First-principles data

We ran Tersoff (force field) on SiGe (space group Cm, No. 8) (+1.5% uniaxial strain along [100]) and found that its E_strain is 1.837 meV per atom and its longitudinal stress in uniaxial tension (+) or compression (−) is 1.688 GPa.
When Lu2TaNbO8 (space group P2, No. 3) (-1.5% uniaxial strain along [100]) is calculated with MACE-MPA-0+D3(BJ) (machine-learned potential), the E_strain is 2.323 meV per atom and the longitudinal stress in uniaxial tension (+) or compression (−) is -4.159 GPa.
We ran PBE+D3(BJ) on InSb-I (-1% uniaxial strain along [001]) and found that its E_strain is 0.324 meV per atom and its longitudinal stress in uniaxial tension (+) or compression (−) is -0.311 GPa.
When Pd6GeSi2 (space group P-6, No. 174) (+2% uniaxial strain along [0001], other dimensions held) is calculated with DFT-PBE, the E_strain is 3.096 meV per atom and the longitudinal stress in uniaxial tension (+) or compression (−) is 3.358 GPa.
We ran DFT-PBEsol on B20 CoSi (space group P213) (+1% uniaxial strain along [001]) and found that its E_strain is 0.966 meV per atom and its longitudinal stress in uniaxial tension (+) or compression (−) is 3.016 GPa.
When W2Mo3 (space group C2/m) (-1.5% uniaxial strain along [100]) is calculated with SevenNet-0 (machine-learned potential), the E_strain is 1.099 meV per atom and the longitudinal stress in uniaxial tension (+) or compression (−) is -1.587 GPa.
When Nb8As3P5 (space group Cm) (+3% biaxial strain in the (001) plane) is calculated with DFT-PBEsol, the E_strain is 26.02 meV per atom and the half-trace of the in-plane stress tensor (compression negative) is 8.426 GPa.
When FeNiN (space group P4/mmm, No. 123) (+1.5% biaxial strain in the (001) plane, other dimensions held) is calculated with PET-OMat-S (machine-learned potential), the E_strain is 6.344 meV per atom and the half-trace of the in-plane stress tensor (compression negative) is 6.856 GPa.